Simulation summary

Task: estimate the ωB97M-V//r2SCAN+rVV10 result for AlMe3 adsorbed on GaN(0001), with OH on three in four of the top Ga atoms and H2O on the rest (not dissociated, surface concentration 0.95E14 cm-2) (remark: not checked against measurements; the slab has an unscreened polarization field; the surface is metastable, as it has a lower form; at best metastable, as a reacted form is lower in r2SCAN+rVV10).
Answer: E_ads (vs. ½ Al2Me6) -0.79 eV

Task: estimate the ωB97M-V//r2SCAN+rVV10 result for AlMe2Cl adsorbed on fluorinated anatase TiO2(101), with 5.2 terminal F and 5.2 bridging F per nm² (not dissociated, surface concentration 0.86E14 cm-2) (remark: not checked against measurements; a bond of the surface opens).
Answer: adsorption energy relative to half a free dimethylaluminum chloride molecule, [AlMe2Cl]2 -0.07 eV

Q: What does vdW-DF2 give for AlCl3 adsorbed on W(110), with half a layer of O in threefold hollows (2×1) (coverage 0.88 per nm², intact) (remark: not checked against measurements; at best metastable, as a reacted form is lower in r2SCAN+rVV10)?
A: The energy of adsorption from half an isolated Al2Cl6 molecule is -0.93 eV.

Q: What does HSE06-D3(BJ) on r2SCAN+rVV10 geometries give for one He atom on free-standing monolayer 1H-MoS2 with one Mo vacancy (remark: r2SCAN+rVV10 missed its lab check on the few such cases measured)?
A: The physisorption energy (negative if bound) is -0.030 eV and the energy at the in-pore minimum relative to the free gas is 0.60 eV.